DFT results

When the gas-phase dissociative ionization e⁻ + Zr(MeCp)Me → ZrMe⁺ + MeCp + 2 e⁻ is calculated with ωB97M-V//ωB97X-D3(BJ) (remark: not checked against measurements), the thermochemical onset at 0 K is 10.63 eV.

When the gas-phase dissociative electron attachment e⁻ + SnMe2(iPr) → SnMe2 + iPr⁻ is calculated with PBE0-D3(BJ)//ωB97X-D3(BJ) (remark: not checked against measurements), the thermochemical onset at 0 K is 1.73 eV.

When dissociative electron attachment to gas-phase CCl2I2 yielding CCl2I⁻ + I is calculated with B2GP-PLYP-D3(BJ)//ωB97X-D3(BJ) (remark: not checked against measurements), the thermochemical onset at 0 K is -0.48 eV.

We ran ωB97M-V//ωB97X-D3(BJ) on the gas-phase dissociative ionization e⁻ + SnHEt3 → SnEt3⁺ + H + 2 e⁻ (remark: not checked against measurements) and found that its thermochemical onset at 0 K is 9.32 eV.

When the gas-phase dissociative electron attachment e⁻ + Sn(iPr)(NMe2)3 → Sn(iPr)(NMe2)2⁻ + NMe2 is calculated with PBE0-D3(BJ)//ωB97X-D3(BJ) (remark: not checked against measurements), the thermochemical onset at 0 K is 0.45 eV.

When the gas-phase EI fragmentation pathway MoO2Cl(OH) + e⁻ → [MoO2Cl]⁺ + OH + 2e⁻ is calculated with ωB97M-V//ωB97X-D3(BJ) (remark: not checked against measurements), the thermochemical onset at 0 K is 13.93 eV.

When the gas-phase DEA reaction TaO2Cl + e⁻ → TaOCl + O⁻ is calculated with r2SCAN-D4//ωB97X-D3(BJ) (remark: not checked against measurements; a ground state's spin is unsure; lacks the spin-orbit correction), the thermochemical onset at 0 K is 5.60 eV.

We ran ωB97M-V//ωB97X-D3(BJ) on the gas-phase dissociative electron attachment e⁻ + LaH(OMe)2 → LaH(OMe)⁻ + OCH3 (remark: not checked against measurements) and found that its thermochemical onset at 0 K is 4.16 eV.

We ran ωB97M-V//ωB97X-D3(BJ) on the gas-phase electron-impact dissociative ionization e + RhFCl → RhCl⁺ + F + 2e (remark: not checked against measurements) and found that its thermochemical onset at 0 K is 12.94 eV.

We ran CCSD(T)//ωB97X-D3(BJ) on the gas-phase EI fragmentation pathway RuF(CO)3 + e⁻ → [RuF(CO)2]⁺ + CO + 2e⁻ (remark: not checked against measurements; a ground state's spin is unsure) and found that its thermochemical onset at 0 K is 10.25 eV.

When the gas-phase electron-impact dissociative ionization e + SnOI → SnI⁺ + O + 2e is calculated with PBE0-D3(BJ)//ωB97X-D3(BJ) (remark: not checked against measurements), the thermochemical onset at 0 K is 10.34 eV.

We ran B2GP-PLYP-D3(BJ)//ωB97X-D3(BJ) on the gas-phase ion-pair formation e⁻ + AlBr3(OMe2) → AlBr2(OMe2)⁺ + Br⁻ + e⁻ (remark: not checked against measurements) and found that its thermochemical onset at 0 K is 7.07 eV.

When the gas-phase dissociative electron attachment e⁻ + InF2(NH2) → InF(NH2)⁻ + F is calculated with CCSD(T)//ωB97X-D3(BJ) (remark: not checked against measurements), the thermochemical onset at 0 K is 2.24 eV.

When the gas-phase dissociative ionization e⁻ + TiCpBr → TiBr⁺ + Cp + 2 e⁻ is calculated with PBE0-D3(BJ)//ωB97X-D3(BJ) (remark: not checked against measurements), the thermochemical onset at 0 K is 11.58 eV.

When the gas-phase dissociative electron attachment e⁻ + Pt(O2CH) → Pt⁻ + O2CH is calculated with r2SCAN-D4//ωB97X-D3(BJ) (remark: not checked against measurements), the thermochemical onset at 0 K is 0.93 eV.

We ran B2GP-PLYP-D3(BJ)//ωB97X-D3(BJ) on the gas-phase dissociative ionization e⁻ + InMe2(Me-amd) → InMe(Me-amd) + CH3⁺ + 2 e⁻ (Me-amd: N,N'-dimethylacetamidinato) (remark: not checked against measurements) and found that its thermochemical onset at 0 K is 12.51 eV.

When dissociative electron attachment to gas-phase SO3 yielding SO2⁻ + O is calculated with PBE0-D3(BJ)//ωB97X-D3(BJ) (remark: not checked against measurements), the thermochemical onset at 0 K is 2.26 eV.

We ran PBE0-D3(BJ)//ωB97X-D3(BJ) on the gas-phase dissociative electron attachment e⁻ + Co(acac)3 → Co(acac)2⁻ + acac (acac: acetylacetonato) (remark: not checked against measurements; a ground state's spin is unsure) and found that its thermochemical onset at 0 K is 1.46 eV.

We ran ωB97M-V//ωB97X-D3(BJ) on the gas-phase dissociative ionization e⁻ + 4-MeC6H4NH2 → C6H6N (SMILES Nc1cc[c]cc1) + CH3⁺ + 2 e⁻ (parent molecule: 4-methylaniline) and found that its thermochemical onset at 0 K is 14.21 eV.

We ran r2SCAN-D4//ωB97X-D3(BJ) on the gas-phase dissociative ionization e⁻ + Cu(vtms) → Cu⁺ + SiMe3(vinyl) + 2 e⁻ (vtms: vinyltrimethylsilane) (remark: not checked against measurements) and found that its thermochemical onset at 0 K is 8.97 eV.

When the gas-phase dissociative electron attachment e⁻ + Ti(NMe2)2(OH) → Ti(NMe2)(OH)⁻ + NMe2 is calculated with ωB97M-V//ωB97X-D3(BJ) (remark: not checked against measurements), the thermochemical onset at 0 K is 3.08 eV.

When the gas-phase DEA reaction CHBr3 + e⁻ → CHBr2 + Br⁻ is calculated with CCSD(T)//ωB97X-D3(BJ) (remark: not checked against measurements), the thermochemical onset at 0 K is -0.74 eV.

When the gas-phase reaction e + ReBr → Br⁺ + Re + 2e is calculated with ωB97M-V//ωB97X-D3(BJ) (remark: not checked against measurements; includes a large, rough spin-orbit shift; a ground state's spin is unsure), the thermochemical onset at 0 K is 14.03 eV.

We ran PBE0-D3(BJ)//ωB97X-D3(BJ) on the gas-phase EI fragmentation pathway Mo(C6H6)(CO) + e⁻ → [Mo(C6H6)]⁺ + CO + 2e⁻ (remark: not checked against measurements) and found that its thermochemical onset at 0 K is 7.99 eV.

When the gas-phase dissociative ionization e⁻ + WF5(OEt) → WF5⁺ + OEt + 2 e⁻ is calculated with B2GP-PLYP-D3(BJ)//ωB97X-D3(BJ) (remark: not checked against measurements; a structure keeps a stray imaginary mode), the thermochemical onset at 0 K is 13.10 eV.

We ran r2SCAN-D4//ωB97X-D3(BJ) on the electron-impact fragmentation of GeH3I gas into the cation GeH2I⁺ and the atomic anion H⁻ (remark: not checked against measurements) and found that its thermochemical onset at 0 K is 10.42 eV.

We ran PBE0-D3(BJ)//ωB97X-D3(BJ) on the gas-phase dissociative ionization e⁻ + Al(iPr)3 → Al(iPr)2 + iPr⁺ + 2 e⁻ (remark: not checked against measurements) and found that its thermochemical onset at 0 K is 10.19 eV.

When the gas-phase dissociative ionization e⁻ + Sn(allyl)Me3 → SnMe3⁺ + allyl + 2 e⁻ is calculated with r2SCAN-D4//ωB97X-D3(BJ) (remark: not checked against measurements), the thermochemical onset at 0 K is 8.41 eV.

We ran B2GP-PLYP-D3(BJ)//ωB97X-D3(BJ) on the gas-phase dissociative electron attachment e⁻ + EtSH → CH3CH2S + H⁻ (parent molecule: ethanethiol) (remark: not checked against measurements) and found that its thermochemical onset at 0 K is 3.06 eV.

We ran B2GP-PLYP-D3(BJ)//ωB97X-D3(BJ) on the gas-phase dissociative ionization e⁻ + Hf(NMe2)3(OMe) → Hf(NMe2)2(OMe)⁺ + NMe2 + 2 e⁻ (remark: not checked against measurements) and found that its thermochemical onset at 0 K is 9.54 eV.

When the gas-phase dissociative ionization e⁻ + In(allyl) → In + allyl⁺ + 2 e⁻ is calculated with B2GP-PLYP-D3(BJ)//ωB97X-D3(BJ) (remark: not checked against measurements; a structure keeps a stray imaginary mode), the thermochemical onset at 0 K is 9.95 eV.

We ran PBE0-D3(BJ)//ωB97X-D3(BJ) on the gas-phase dissociative electron attachment e⁻ + MoCl5(NMe3) → MoCl4(NMe3) + Cl⁻ (remark: not checked against measurements) and found that its thermochemical onset at 0 K is -1.94 eV.